As1 Os1 Zr1 [P-62m]
functional: r2SCAN meta-GGA
Zr-site V_zz: -4.83 ×10²¹ V/m²
EFG asymmetry parameter η at the Zr site: 0.57
abs(C_Q) for Zr: 20.5 MHz
highest zero-field quadrupole resonance frequency of the Zr nuclei: 5.84 MHz